First-principles data

Calculations on LaAsSb (P4/nmm) with PET-OMat-S (machine-learned potential) yield a highest zone-center phonon frequency of the computed cell of 141.1 cm⁻¹. Calculations on Zr3AlN (zirconium aluminum nitride) (Cmcm) with HSE06 yield a V/N of 17.3 A^3/atom. With PBEsol, we obtain for ordered NaSe0.5S0.5 (P6_3mc) (biaxial ε_∥ = -1.6%, (10-10) plane) a V/N of 22.7 A^3/atom. With PBEsol+DMFT, we obtain for Co2Ni2AgAl5 intermetallic (P2/m) (at 6 GPa) a largest persistent d-electron local moment in the paramagnet of 0.225 μ_B, a largest equal-time local magnetic moment of any d shell of 1.320 μ_B and a ratio of the quasiparticle effective mass to the band mass of 1.364. Calculations on SmOF (R-3m) with r2SCAN yield a total magnetic moment per atom of 1.67 Bohr magnetons per atom. With optPBE-vdW, we obtain for BaInP (P63/mmc) a V/N of 30.8 A^3/atom. Calculations on MgZn3Hf4N8 (magnesium zinc hafnium nitride) (C2) with revTPSS yield a computed direct band gap of 2.425 eV. Calculations on ordered Fe2Si1.5Ge1.5 (C222) (uniaxial [001] strain of +0.75%) with HSE06 yield a computed direct band gap of 0.772 eV. Calculations on Cs2ZnSi (cesium zinc silicide) (Cmcm) with HSE06 yield a computed band gap of 0.97 eV. Calculations on MgTiRh4Zn2 (P4/mmm) with PET-OMAD-S (machine-learned potential) yield a K_0 of 174 GPa. Calculations on LaFCl2 (R3m) with HSE06+D3 yield a computed band gap of 5.97 eV. Calculations on K5HF4 (R-3m) with vdW-DF (remark: doubtful: it includes the strain energy of another functional's geometry) yield a heat of formation of -2.54 eV atom⁻¹. With r2SCAN, we obtain for Ir3AgCu2Al2 (Pmmm) a V/N of 13.5 A^3/atom. Calculations on ordered Mg0.5Cd0.5Te (P-4m2) with WC yield a second-order elastic constant C13 of 35.11 GPa, a second-order elastic constant C33 of 48.94 GPa, a second-order elastic constant C44 of 16.54 GPa, a Poisson's ratio ν_H in the Hill approximation of 0.364, a longitudinal sound speed in the polycrystalline material of 3.432 km/s and a transverse wave speed c_T in a polycrystalline solid of 1.589 km/s. Calculations on Mg3Hg3Se2Te4 (P3m1) with r2SCAN yield a Debye temperature (elastic) of 165.4 K. Calculations on Ga5N3As2 (R3m) with r2SCAN yield a ρ of 5.784 g/cc, a nearest-neighbor distance averaged over all atoms of 2.071 Å, an a of 3.505 Å, a c of 43.77 Å and an average first-shell bond length around the Ga site of 2.127 Å. With MACE-MPA-0 (machine-learned potential), we obtain for YRu3B2 (yttrium ruthenium boride) (P6/mmm) a heat of formation of -0.47 eV atom⁻¹. With mBEEF, we obtain for AuNi2InSb (gold nickel indium antimonide) (P3m1) a V/N of 16.7 A^3/atom. With PBEsol, we obtain for Pd9CuSn2 (P4/mmm) a heat of formation of -0.35 eV atom⁻¹. Calculations on CdMg2ZnS4 (cadmium magnesium zinc sulfide) (P3m1) with AM05 yield an electron effective mass of 0.21 mₑ. Calculations on γ-TiAl (P4/mmm) with LDA (VWN) yield a density of states within about 0.2 eV of the Fermi energy of 0.937 states/eV per atom and an average band velocity magnitude at E_F of 3.590 10⁵ m/s. With PBEsol, we obtain for InGaMgS4 (indium gallium magnesium sulfide) (R3m) a computed direct band gap of 1.187 eV. Calculations on ordered NiS0.5Se0.5 (Cmmm) with HSE06 (remark: doubtful) yield a computed band gap of 0.87 eV. Calculations on Au2CdSiSeTe3 (P1) with LDA (remark: doubtful: it includes the strain energy of another functional's geometry) yield a heat of formation of -0.02 eV atom⁻¹.